Relaxed structures from a DFT study of La on Hf's site next to interstitial H in HfO2 (P21/c)

They can include metastable forms, forms that only their symmetry keeps from distorting, and reference structures, such as a clean host or a free molecule. Many lattices were held, and may come from another functional. Learned potentials proposed many of the starting structures, and made any amorphous part.

A supercell with the defect (1 H, 31 Hf, 1 La and 64 O atoms, charge +1, net moment 1 μB), relaxed in r2SCAN:
97
Lattice="1.7293 0 -10.4475 9.3624 0 5.2101 -5.1136 -10.3633 0.0068" pbc="T T T"
O -1.338 -8.623 -9.594
Hf 0.408 -2.372 -9.346
Hf -2.483 -10.165 -8.911
O 4.378 -0.862 -8.673
O -0.763 -6.017 -8.631
O 1.049 -9.034 -7.944
O 1.038 -3.85 -7.91
O 1.536 -6.526 -7.72
O 1.556 -1.346 -7.74
O -1.757 -9.545 -6.982
O 3.344 -4.356 -6.995
Hf 5.097 -0.251 -6.783
Hf -0.028 -5.395 -6.737
Hf 5.101 -5.399 -6.746
Hf 2.215 -7.982 -6.327
Hf 2.201 -2.815 -6.326
Hf 7.296 -2.829 -6.275
O 3.942 -1.775 -6.078
O -1.237 -6.91 -6.029
O 3.924 -6.923 -6.045
O 0.637 -9.136 -5.36
O 5.723 -9.115 -5.331
O 0.594 -3.915 -5.301
O 5.731 -3.942 -5.306
O 1.117 -6.444 -5.133
O 6.233 -6.431 -5.115
O 6.227 -1.258 -5.133
O 1.186 -1.238 -5.131
O 2.912 -8.614 -4.408
O -2.24 -8.511 -4.365
O 2.903 -3.42 -4.404
O 8.012 -3.406 -4.323
Hf -0.397 -7.681 -4.238
Hf 4.654 -7.549 -4.154
Hf 4.65 -2.373 -4.16
Hf -0.281 -2.302 -4.128
Hf 1.785 -10.159 -3.711
Hf -3.342 -10.111 -3.692
Hf 6.854 -4.972 -3.689
Hf 1.738 -4.943 -3.704
O 3.468 -6.023 -3.455
O 3.515 -0.808 -3.464
O 8.623 -0.826 -3.46
O -1.142 -5.996 -3.36
O 0.196 -9.017 -2.729
O 5.305 -9.027 -2.737
O 0.198 -3.779 -2.677
O 5.3 -3.829 -2.749
O 5.784 -6.515 -2.545
O 0.731 -1.3 -2.515
O 5.797 -1.319 -2.534
O 0.751 -6.464 -2.446
O -2.616 -9.499 -1.788
O 2.489 -9.526 -1.798
O 2.482 -4.306 -1.811
O 7.558 -4.361 -1.685
Hf 4.185 -5.397 -1.561
Hf 9.346 -0.22 -1.552
Hf 4.211 -0.211 -1.533
Hf -0.844 -5.354 -1.369
Hf 6.425 -2.749 -1.17
Hf 1.303 -8.041 -1.074
Hf 6.397 -8.003 -1.14
Hf 1.346 -2.782 -1.067
O 8.226 -1.749 -0.854
O -2.063 -6.914 -0.821
O 2.926 -6.88 -0.843
O 3.068 -1.723 -0.826
O 4.861 -3.872 -0.208
O 4.859 -9.152 -0.118
O -0.282 -9.118 -0.098
O 5.194 -6.594 -0.062
O -0.207 -3.9 -0.038
O 0.263 -1.25 0.101
O 5.389 -1.25 0.087
O 0.235 -6.442 0.153
O 2.035 -8.665 0.796
O 2.088 -3.457 0.824
O 7.144 -3.134 0.907
Hf -1.341 -7.557 1.105
Hf 3.733 -7.607 1.076
Hf 3.813 -2.414 1.081
H 6.781 -2.382 1.413
Hf 0.864 -10.15 1.535
La 6.113 -5.161 1.465
Hf 0.908 -4.971 1.56
O 2.62 -6.046 1.787
O 7.747 -0.867 1.787
O 4.42 -9.077 2.484
O 4.397 -3.819 2.571
O 4.977 -1.355 2.696
O 4.82 -6.65 2.756
O 1.637 -9.506 3.416
O 6.814 -4.321 3.59
Hf 8.471 -0.221 3.69
Hf 5.558 -8.014 4.157
O 7.306 -1.736 4.414

A supercell with the defect (1 H, 31 Hf, 1 La and 64 O atoms, charge +1, net moment 1 μB), relaxed in PBEsol:
97
Lattice="1.7293 0 -10.4475 9.3624 0 5.2101 -5.1136 -10.3633 0.0068" pbc="T T T"
O -1.333 -8.622 -9.595
Hf 0.414 -2.37 -9.351
Hf -2.487 -10.16 -8.91
O 4.373 -0.855 -8.665
O -0.761 -6.015 -8.636
O 1.045 -9.028 -7.937
O 1.039 -3.849 -7.918
O 1.537 -6.526 -7.726
O 1.557 -1.347 -7.743
O -1.755 -9.55 -6.985
O 3.338 -4.36 -6.999
Hf 5.101 -0.242 -6.765
Hf -0.025 -5.403 -6.736
Hf 5.089 -5.405 -6.736
Hf 2.197 -7.988 -6.319
Hf 2.198 -2.823 -6.326
Hf 7.288 -2.827 -6.273
O 3.938 -1.773 -6.07
O -1.208 -6.923 -6.033
O 3.913 -6.922 -6.035
O 0.636 -9.124 -5.341
O 5.725 -9.119 -5.329
O 0.597 -3.917 -5.303
O 5.728 -3.946 -5.297
O 1.125 -6.435 -5.132
O 6.232 -6.434 -5.112
O 6.223 -1.257 -5.128
O 1.188 -1.238 -5.133
O 2.925 -8.621 -4.408
O -2.212 -8.535 -4.367
O 2.907 -3.436 -4.402
O 8.014 -3.405 -4.33
Hf -0.391 -7.608 -4.169
Hf 4.65 -2.375 -4.155
Hf 4.666 -7.552 -4.148
Hf -0.273 -2.315 -4.133
Hf -3.337 -10.107 -3.694
Hf 1.774 -10.149 -3.711
Hf 1.739 -4.965 -3.689
Hf 6.854 -4.97 -3.689
O 8.617 -0.833 -3.456
O -1.275 -5.966 -3.397
O 3.484 -6.029 -3.446
O 3.506 -0.828 -3.448
O 0.191 -9.035 -2.72
O 5.311 -9.027 -2.73
O 0.207 -3.801 -2.687
O 5.302 -3.833 -2.743
O 0.784 -6.52 -2.465
O 5.799 -6.517 -2.539
O 0.722 -1.312 -2.517
O 5.798 -1.323 -2.53
O -2.611 -9.501 -1.785
O 2.501 -9.516 -1.802
O 2.491 -4.315 -1.8
O 7.565 -4.355 -1.696
Hf 4.206 -5.401 -1.557
Hf 9.355 -0.22 -1.552
Hf 4.221 -0.214 -1.528
Hf -0.832 -5.39 -1.433
Hf 6.429 -2.751 -1.166
Hf 1.304 -8.026 -1.088
Hf 6.423 -8.005 -1.124
Hf 1.339 -2.797 -1.068
O -2.063 -6.921 -0.822
O 2.957 -6.883 -0.826
O 3.057 -1.718 -0.816
O 8.226 -1.743 -0.85
O 4.85 -3.857 -0.211
O -0.275 -9.112 -0.094
O 4.87 -9.148 -0.11
O 5.21 -6.588 -0.052
O -0.213 -3.913 -0.061
O 0.242 -6.444 0.135
O 0.262 -1.252 0.098
O 5.383 -1.241 0.089
O 2.043 -8.66 0.801
O 2.081 -3.45 0.827
O 7.135 -3.119 0.908
Hf 3.741 -7.605 1.084
Hf -1.334 -7.549 1.1
Hf 3.807 -2.391 1.088
H 6.826 -2.299 1.392
Hf 0.859 -10.135 1.535
La 6.058 -5.117 1.484
Hf 0.895 -4.968 1.546
O 2.618 -6.039 1.784
O 7.733 -0.878 1.789
O 4.427 -9.082 2.49
O 4.369 -3.795 2.592
O 4.972 -1.341 2.701
O 4.803 -6.65 2.765
O 1.644 -9.495 3.413
O 6.807 -4.322 3.6
Hf 8.474 -0.23 3.689
Hf 5.556 -8.02 4.156
O 7.298 -1.728 4.416

A supercell with the defect (1 H, 31 Hf, 1 La and 64 O atoms, charge +1, net moment 1 μB), relaxed in RPBE:
97
Lattice="1.7293 0 -10.4475 9.3624 0 5.2101 -5.1136 -10.3633 0.0068" pbc="T T T"
O -1.362 -8.579 -9.553
Hf 0.412 -2.376 -9.35
Hf -2.487 -10.165 -8.908
O -0.734 -5.975 -8.675
O 4.404 -0.814 -8.705
O 1.03 -9.026 -7.928
O 1.024 -3.846 -7.908
O 1.572 -1.353 -7.75
O 1.552 -6.531 -7.736
O 3.312 -4.402 -6.958
O -1.786 -9.592 -6.936
Hf 5.101 -0.239 -6.768
Hf -0.025 -5.397 -6.736
Hf 5.094 -5.401 -6.741
Hf 2.196 -7.983 -6.317
Hf 2.199 -2.819 -6.325
Hf 7.289 -2.828 -6.272
O -1.181 -6.97 -6.075
O 3.944 -6.966 -6.078
O 3.969 -1.817 -6.112
O 0.616 -9.129 -5.332
O 5.712 -9.123 -5.319
O 0.586 -3.92 -5.297
O 5.713 -3.949 -5.292
O 1.14 -6.432 -5.142
O 6.249 -6.429 -5.123
O 6.241 -1.251 -5.14
O 1.201 -1.227 -5.142
O 2.891 -8.576 -4.365
O 2.877 -3.387 -4.36
O -2.26 -8.454 -4.307
O 7.984 -3.364 -4.287
Hf -0.394 -7.619 -4.174
Hf 4.663 -7.555 -4.152
Hf 4.651 -2.377 -4.159
Hf -0.273 -2.307 -4.132
Hf 1.775 -10.154 -3.709
Hf -3.334 -10.104 -3.692
Hf 1.734 -4.962 -3.693
Hf 6.855 -4.975 -3.69
O 3.508 -5.981 -3.493
O -1.205 -5.891 -3.46
O 3.541 -0.771 -3.499
O 8.649 -0.789 -3.497
O 0.174 -9.028 -2.71
O 5.294 -9.024 -2.722
O 0.191 -3.783 -2.671
O 5.288 -3.83 -2.736
O 0.785 -6.521 -2.474
O 5.811 -6.524 -2.549
O 0.747 -1.307 -2.523
O 5.812 -1.331 -2.542
O 2.468 -9.563 -1.759
O 2.458 -4.353 -1.761
O -2.638 -9.545 -1.744
Hf 4.203 -5.39 -1.564
O 7.536 -4.401 -1.65
Hf 9.354 -0.217 -1.553
Hf 4.223 -0.213 -1.53
Hf -0.829 -5.379 -1.429
Hf 6.432 -2.752 -1.164
Hf 1.297 -8.031 -1.081
Hf 6.42 -8 -1.128
Hf 1.337 -2.788 -1.066
O -2.03 -6.961 -0.873
O 2.977 -6.923 -0.88
O 3.089 -1.763 -0.86
O 8.249 -1.787 -0.886
O 4.844 -3.866 -0.195
O -0.295 -9.122 -0.083
O 4.852 -9.147 -0.103
O 5.211 -6.578 -0.064
O -0.228 -3.918 -0.049
O 0.258 -6.442 0.127
O 0.276 -1.247 0.093
O 5.403 -1.241 0.079
O 2.009 -8.613 0.844
O 2.052 -3.409 0.868
O 7.127 -3.111 0.948
Hf -1.333 -7.554 1.099
Hf 3.743 -7.608 1.084
Hf 3.809 -2.402 1.086
H 6.774 -2.33 1.428
Hf 0.861 -10.142 1.538
La 6.077 -5.139 1.475
Hf 0.897 -4.974 1.55
O 2.649 -5.998 1.743
O 7.77 -0.827 1.75
O 4.412 -9.074 2.5
O 4.371 -3.804 2.588
O 4.992 -1.357 2.691
O 4.822 -6.651 2.754
O 1.611 -9.543 3.458
O 6.775 -4.373 3.634
Hf 8.475 -0.225 3.69
Hf 5.557 -8.015 4.157
O 7.329 -1.777 4.374
